Calculated properties

Crystal, System, Method, Remark, Result
Ge dangling bond back-bonded to three Ge atoms near the GeO2/Ge(001) interface (model 2), at a depth of 0.0 Å in the Ge from interface 2, HSE06, one site in one model; this method missed its lab check, "A_iso(73Ge) of the atom with the highest spin population, q = 0 -193.1 MHz"
"β-Si3N4(0001) with 6.0 OH and 6.0 NH per nm², after replacing 6.0 OH per nm² by Cl", "removal of one surface atom as SiCl4(g), 1.50 nm² cell", rev-vdW-DF2//r²SCAN+rVV10, not checked against measurements; an upper bound; the starting surface has a lower form, "energy cost of removal at the easiest site found, with any ligands abstracted from the surface 7.71 eV"